Formula & Symmetry & Case & Functional & Remark & Result \\
\hline
cuprite (cuprous oxide) & - & B_O, atoms exchanged with reservoirs of the pure elements & rev-vdW-DF2 with HSE06 band edges & not checked against measurements & formation energy (EF = Eg/2) 2.95 eV; energetically most favorable charge state, Fermi level halfway between VBM and CBM 0.00 e \\
LiRuIn2 & Fm-3m & - & HSE06 & not checked against measurements & areal ballistic conductance for transport normal to the (001) plane 0.783 ×10¹⁵ S/m²; areal ballistic conductance for transport normal to the (110) plane 0.768 ×10¹⁵ S/m²; areal ballistic conductance for transport normal to the (111) plane 0.755 ×10¹⁵ S/m²; orientation-averaged ballistic conductance per unit area 0.771 ×10¹⁵ S/m² \\
clean AlN(10-10) & - & gain peak (mostly the N-H stretch of NH bonded to three Al) in the infrared difference spectrum (after less before, reacting groups only, field normal to the surface, 20 cm-1 line width) of the step N2H4(g) → N2H3* + H* (at two bonded surface atoms (bare Al and bare N)), 1.2 nm² cell & r2SCAN+rVV10 & the product may have lower forms & harmonic vibrational wavenumber ν̃ 3412 cm^-1 \\
dissociative electron attachment to gas-phase ReO₃H yielding ReO₂H⁻ + O & - & - & CCSD(T)//ωB97X-D3(BJ) & not checked against measurements; some of this molecule's thresholds have a large triples correction & thermodynamic threshold energy at 0 K 4.20 eV \\
surface formed by adsorbing HCl on bare InP(110) at an areal density of 6.1 nm⁻² & - & periodic surface cell, 1.47 nm² in area & r2SCAN+rVV10 & a rebuilt layer, which a real surface needn't reach & mean atoms-in-molecules (AIM) charge by Bader partitioning for added H with P coordination number 1 -0.45 e; mean bonded H-P interatomic distance, added H attached to 1 P 1.410 Å \\
calcium copper germanide (CaCu₂Ge₂) & I4/mmm & crystal structure from r2SCAN & HSE06 & - & ρ₀λ product along a (constant mean free path approximation) 14.7 ×10⁻¹⁶ Ω m²; resistivity–mean free path product for transport along c, constant-λ approximation 9.67 ×10⁻¹⁶ Ω m²; ρλ product (constant mean free path, from the direction-averaged conductivity) 12.5 ×10⁻¹⁶ Ω m² \\
Pca2₁ Hf₀.₅Zr₀.₅O₂ with 6.25% Cr on cation sites, compensated by vacancies on 1.56% of O sites & - & stress-free cell, one SQS of composition Hf₁₅Zr₁₅Cr₂O₆₃, uniform +P to -P reversal, polar ↔ spacer layers & r²SCAN & not checked against measurements; another path to the same state is lower & polarisation switching barrier 61.1 meV per formula unit \\
Al₈Mo₃ intermetallic & C2/m & Nᵢ, β = 101° & r2SCAN + defect scattering theory & not checked against measurements; only the initial slope, as a whole at.% may add far less; may not be converged with the cell's size & direction-averaged residual resistivity per atomic percent in the dilute limit 6180 μΩ cm per at.%; dρ_0,a/dc (c → 0) 4430 μΩ cm per at.%; dilute-limit defect resistivity per at.% for current along b 10200 μΩ cm per at.%; specific residual resistivity along the c axis (dilute limit) 4280 μΩ cm per at.% \\
surface reaction CH₂C(O)CHCHC(CC)CC(ads) + O(ads) → CH₂C(O)CHCC(CC)CC(ads) + OH(ads) on Ru(10-11) & - & - & harmonic transition-state theory on rev-vdW-DF2 & this method missed its lab check on barriers & log10 of the forward rate constant in s⁻¹ at 200 °C, per site at unit coverages -7.7; log10 of the forward rate constant in s⁻¹ at 300 °C, per site at unit coverages -4.0; log10 of the forward rate constant in s⁻¹ at 400 °C, per site at unit coverages -1.4; log₁₀(k_−1/s⁻¹), reverse step, per site with θ = 1 for each reacting adsorbate, T = 300 °C 1.0 \\
amorphous In-Ga-Zn-O (In:Ga:Zn = 10:1:1) & - & O atom (bonded to 4 In; 2.93 Å from the defect) at interstitial H (charge -1; as a hydroxyl; nearest metals Zn at 2.3 Å, Ga at 2.4 Å, In at 2.6 Å, In at 2.6 Å and In at 2.9 Å) & r²SCAN & such values missed their lab check; a learned potential made the glass; it may ionize in a larger cell; metals trap two of the electrons, and in HSE06 such forms are almost never as stable as charge +1; includes a lasting rearrangement of the glass & ¹⁷O quadrupolar coupling constant C_Q -1.69 MHz; EFG asymmetry parameter η 0.36 \\
atomic Cl adsorbed on Si-terminated hexagonal MoSi2(10-11) & - & - & detailed balance with unit sticking on optB88-vdW//rev-vdW-DF2 & the same calculation in rev-vdW-DF2 missed its lab check on binding energies & log10(k_des/s⁻¹) at 200 °C -23.1; log10(k_des/s⁻¹) at 300 °C -16.5; log10(k_des/s⁻¹) at 400 °C -11.9 \\
the aqueous conversion of [Cu(H2PO4)(H2O)5]⁺ (octahedral, doublet, ligand bound by 1 phosphoryl O, protonated at phosphoryl O ×2) to [Cu(H2PO4)(H2O)3]⁺ (square planar, doublet, ligand bound by 1 phosphoryl O, protonated at phosphoryl O ×2) & - & balanced by liquid water; ligand, in any protonation state: phosphate & r2SCAN-D4/SMD//B3LYP-D4 with no outer waters & not checked against measurements & standard Gibbs free energy change at 25 °C 12.6 kJ mol⁻¹ \\
amorphous ZrO2 & - & one Ar atom, at one cell's bottleneck, in a ring of 5 Zr and 5 O atoms, centred 1.39 Å from the nearest atom of the undisturbed glass, closest contact Ar to O 2.55 Å, at the transition state & r2SCAN+rVV10 & a learned potential made the glass; bonds of the glass change; a lower path may be missing & highest harmonic eigenfrequency of the guest with the glass immobilised 280 cm^-1; 2nd highest harmonic frequency of the guest (host atoms fixed) 220 cm^-1 \\
3C-silicon carbide & F-43m & Hf_C, q = +2, Hf relaxed off-site to a vacancy–interstitial-like geometry, no electron–phonon scattering, defect density 1e20 cm⁻³ & PBEsol (partly with r2SCAN force constants) + T-matrix and Boltzmann transport & the same calculation in r2SCAN missed its lab check on dopants that give free carriers; the defect's scattering is probably a little low; from a small supercell, whose images affect the defect strongly & average phonon-defect scattering rate at 2 THz due to force-constant changes only 0.72 ns⁻¹; average phonon-defect scattering rate at 3 THz due to force-constant changes only 4.7 ns⁻¹; average phonon-defect scattering rate at 4 THz due to force-constant changes only 25 ns⁻¹; average phonon-defect scattering rate at 6 THz due to force-constant changes only 220 ns⁻¹; average phonon-defect scattering rate at 8 THz due to force-constant changes only 220 ns⁻¹; average phonon-defect scattering rate at 12 THz due to force-constant changes only 220 ns⁻¹ \\
the hcp Ru(0001) / bcc Mo(110) junction & - & listed from the bottom up, matched at 12:11 surface cells, strained by up to 2%, each crystal's close-packed rows turned from the last one's by 14° & r²SCAN & an idealized interface & lower ruthenium net Bader charge per unit area -3.1 e/nm²; areal Bader charge density of the top Mo 3.1 e/nm² \\
AlMe2Cl adsorbed on fluorinated wurtzite ZnO(0001), with 5.6 bridging F per nm² & - & coverage 0.92 per nm², intact & ωB97M-V//r2SCAN+rVV10 & not checked against measurements; the slab has an unscreened polarization field; at best metastable, as a reacted form is lower in r2SCAN+rVV10; a bond of the surface opens & adsorption energy relative to half a free dimethylaluminum chloride molecule, [AlMe2Cl]2 -1.80 eV \\
α-PbO2-type TiO2 with 2 N for O and 1 O vacancy in 16 formula units & - & most favorable arrangement found, no external stress & HSE06 on r2SCAN+rVV10 geometries & the same calculation in r2SCAN+rVV10 missed its lab check; these methods wrongly put other TiO2 phases below rutile; the α-PbO2-type cell's phonons weren't tested & total-energy difference (this phase minus rutile) 12.1 meV per formula unit \\
dissociative electron attachment to gas-phase RuHCl₃ yielding RuCl₃⁻ + H & - & - & r2SCAN-D4//ωB97X-D3(BJ) & not checked against measurements; a ground state's spin is unsure & thermodynamic threshold energy at 0 K -1.07 eV \\
melt-quenched amorphous InGaZnO₄ (quench rate 270 K/ps) & - & In atom (bonded to 5 O; 3.08 Å from the defect) at interstitial H (charge +1; as a hydroxyl; nearest metals Zn at 2.5 Å, Ga at 2.6 Å, In at 2.6 Å, Zn at 2.9 Å and In at 3.1 Å) & LAK on r2SCAN geometries & such values missed their lab check, which had only other elements; a learned potential made the glass & ¹¹⁵In NQCC (C_Q) 251 MHz \\
the gas-phase dissociative electron attachment e⁻ + RuCp(CO) → Ru(CO)⁻ + Cp & - & - & ωB97M-V//ωB97X-D3(BJ) & not checked against measurements & thermodynamic threshold energy at 0 K 2.65 eV \\
fcc Ir(111) / Ti-terminated C49 TiSi2(010) junction & - & bottom-to-top order, 12:6 surface-cell match, maximum strain 2.1%, 14° twist between close-packed rows of successive crystals & LAK + Landauer transport & the same calculation in r2SCAN missed its lab check on sharp joins of pure metals; an idealized interface; may not be converged & RA 7.58 fΩ m²; mean electron reflection probability for incidence from the lower Ir 94.8 %; R̄ for electrons incident from the upper TiSi₂ 54.0 %; specific Landauer conductance (per unit area) 0.09811 ×10¹⁵ S/m² \\
rutile tin dioxide & P4₂/mnm & N_O, q = -1, defect density 1×10²⁰ cm⁻³, without phonon-carrier scattering & r2SCAN + T-matrix and Boltzmann transport & this method missed its lab check on dopants that give free carriers & average inverse relaxation time for phonon-defect scattering at 1.5 THz (mass term only) 0.00020 ns⁻¹; average inverse relaxation time for phonon-defect scattering at 2 THz (mass term only) 0.00059 ns⁻¹; average inverse relaxation time for phonon-defect scattering at 3 THz (mass term only) 0.0026 ns⁻¹; average inverse relaxation time for phonon-defect scattering at 4 THz (mass term only) 0.013 ns⁻¹; average inverse relaxation time for phonon-defect scattering at 6 THz (mass term only) 0.20 ns⁻¹; average inverse relaxation time for phonon-defect scattering at 8 THz (mass term only) 4.2 ns⁻¹ \\
fluorinated bixbyite In2O3(111), with 3.4 F per nm² & - & reaction In(NMe2)* + 2 F* → In vacancy + InF2(NMe2)(g) at a top In atom (originally bonded to 3 O and 3 F), 1.78 nm² cell & HSE06-D3(BJ)//r2SCAN+rVV10 & not checked against measurements & desorption energy of the etching product 5.84 eV \\
aqueous cleavage of the P-O bond of [P(O)(OH)2-OP(O)2(OH)]⁻ by water & - & neat H₂O, direct path not via an adduct, 3 added explicit H₂O & DLPNO-CCSD(T)/CBS//B3LYP-D4 plus ωB97M-V/SMD solvation & this method missed its lab check & G_rel of the reactant complex (RC) at 25 °C, with the infinitely separated reactants set to zero -13.6 kJ mol⁻¹; Gibbs energy of the transition state relative to the separated reactants (P-O forms and P-O breaks, 25 °C) 109.9 kJ/mol; relative Gibbs energy of the post-reaction complex (25 °C, separated reactants as zero) -39.3 kJ mol⁻¹ \\
wurtzite AlN with 4.17% Cr on the cation sublattice & - & zero external stress, random alloy modelled by one Al₄₆Cr₂N₄₈ SQS & r²SCAN & the same calculation in r2SCAN+rVV10 missed its lab check & ε∞ perpendicular to c 4.41; εzz^∞ (z ∥ c) 4.59 \\
gallium arsenide & - & relaxation time approximation (RTA), T = 300 K & HSE06 (partly with r2SCAN force constants) + Boltzmann transport (3- and 4-phonon and isotope scattering) & - & upper cutoff frequency for 10% of the cumulative phonon thermal conductivity 0.56 THz; upper cutoff frequency for 50% of the cumulative phonon thermal conductivity 1.8 THz; upper cutoff frequency for 90% of the cumulative phonon thermal conductivity 4.0 THz \\
hydroxylated α-cristobalite SiO₂(101) (single silanols, 4.9 OH/nm²) & - & surface O atom (bonded to Si, and to Hf of the adsorbate; 0.3 Å below the adsorbate-free surface's top heavy atom) beside the adsorbed product of the step Hf-O-H* + Sn(NMe2)4 → Hf-O-Sn(NMe2)3* + HNMe2 (earlier: HfCl4 binds at O-H and loses Cl as HCl, then H2O replaces the grafted group's Cl with OH, releasing HCl (three times)), adsorption density 0.61 nm⁻² & PBEsol ΔSCF on r2SCAN+rVV10 geometries & its lab check passed, but had no case like this; the product may have lower forms & O 1s binding energy (referenced to the vacuum level of the adsorbate-free surface, calibrated to one measured line) 536.76 eV; O 1s BE shift from the substrate signal -1.18 eV \\
amorphous In-Ga-Zn-O (In:Ga:Zn = 3:1:2) & - & O atom (bonded to 3 In at 2.11 to 2.15 Å), quenched structure 4, no defects & r²SCAN & such values missed their lab check; a learned potential made the glass & ¹⁷O quadrupolar coupling constant C_Q 5.21 MHz; EFG asymmetry parameter η 0.46 \\
AlMe3 on Br-terminated Si(100)-(2×1) with one Br per dimer atom & - & coverage 0.85 per nm², reacted: split into AlC2H6Br (with Br from the surface, unbound) and CH3 (on Si), 1 Al-C bond opened & r2SCAN+rVV10 & not checked against measurements; counts from the monomer, though the vapour can be largely dimers; other products may be lower & adsorption energy of the reacted state relative to the gas-phase molecule (negative if exothermic) -1.48 eV \\
isolated system of one neutral helium atom and one neutral tin atom & - & lowest-energy electronic solution found, head-on encounter, energy as ECM & scalar-relativistic MP2 & not checked against measurements & minimum approach distance at an energy of 1 eV 1.793 Å; minimum approach distance at an energy of 3 eV 1.491 Å; minimum approach distance at an energy of 10 eV 1.190 Å; minimum approach distance at an energy of 30 eV 0.938 Å; minimum approach distance at an energy of 100 eV 0.670 Å; minimum approach distance at an energy of 300 eV 0.4559 Å \\
titanium trialuminide & I4/mmm & Pd_Al, most favorable crystallographically distinct site & r²SCAN & - & Bader charge on Pd -2.22 e; Pd site moment, m(Pd) 0.0 Bohr magnetons; V_rel -0.2 Å3; d_min(Pd-Al) 2.66 Å; d_min(Pd-Ti) 2.90 Å \\
reaction RhF* + H* → Rh* + HF* on Si-terminated MnP-type RhSi(011) (axes b < a < c) & - & - & harmonic transition-state theory on RPBE//rev-vdW-DF2 & a bond is so stretched that an adsorbate may be little more than its pieces; the saddle is only one stage's, and another may be higher; the barrier may be far too high, as the path may not begin at the reactant's lowest pose; the path may not begin at the reactant's pose; DFT didn't follow the whole path & log10 of the forward rate constant in s⁻¹ at 200 °C, per site at unit coverages -0.4; log10 of the forward rate constant in s⁻¹ at 300 °C, per site at unit coverages 1.9; log10 of the forward rate constant in s⁻¹ at 400 °C, per site at unit coverages 3.6 \\